interstitial Cl in amorphous InGaZnO4, at a site where it rests at charge -1 as a chloride ion, with Cl bonded to Zn at 2.42 Å, In at 2.95 Å, In at 2.96 Å, Fermi level at the conduction band minimum, against ½Cl2
functional: HSE06 (relaxed in HSE06)
remark: a learned potential made the glass; not checked against measurements; one site in one model
formation energy (charge -1): -0.22 eV

W-substitutional La in freestanding ML 2H-WSe$_2$
functional: HSE06 hybrid DFT
remark: not checked against measurements
formation energy when neutral (from double-hcp La and bcc W): 1.28 eV

magnesium substituting for aluminum at the 180-degree domain wall on (10-10) in wurtzite AlN, IDB*-type zigzag wall, +2% biaxial c-plane strain, defect charge -1, wall area per defect 93 Å²
functional: r²SCAN on r²SCAN+rVV10 geometries
remark: not checked against measurements; uncorrected for its images' field, which can attract the wall
binding energy to the wall (positive if they attract): 0.108 eV
size of its energy difference between the two domains: 0.000 eV

alpha-quartz SiO2 (space group P3221), Bi on Si's site
functional: r²SCAN with HSE06 band edges
remark: a charge may not be stable; a further charge may be stable; this method missed its lab check
lowest stable charge: -3 e

RuSi (ruthenium silicide) (space group Pm-3m), tensile axis ∥ [110], all other σ$_{ij}$ = 0
functional: r2SCAN meta-GGA
lowest phonon frequency (over a small supercell's wavevectors without the translations, negative if imaginary, at 5% tensile strain): 2.98 THz

reactant complex (RC) of the oxidative addition RhCl(PF3)(g) + H2(g) → RhH2Cl(PF3)(g), triplet spin state
functional: PW6B95-D3(BJ)//ωB97X-D3(BJ)
remark: not checked against measurements
enthalpy at 298 K relative to the separated reactants: -13.9 kJ/mol

HfO2 (space group Pca21), Ti on Hf's site, with the pure elements as reservoirs
functional: rev-vdW-DF2 with HSE06 band edges
remark: not checked against measurements
formation energy with Fermi level in mid gap: 1.73 eV
most stable charge with Fermi level in mid gap: 0.00 e

thermal ALD of PtSi on Si-terminated PtSi(011) (axes b < a < c) from Pt(CH2CHCH2)2, then SiCl4, then H2, doses: 10 Pa for 2 s then 100 Pa for 10 s then 100 Pa for 10 s, with 5 s purges
functional: a mean-field microkinetic model on optB88-vdW//rev-vdW-DF2 (worse than guessing on published processes)
remark: this model missed its lab check; growth from the precursor alone may be false; the model has no sink for the precursor's carbon, so any that stays limits growth; saturation is unsure, as dense layers rebuild the surface; self-limited growth, off the film's composition, with solid C favoured
net Pt growth per cycle (300 °C): 3.0 atoms/nm²
net Si growth per cycle (300 °C): 0.00 atoms/nm²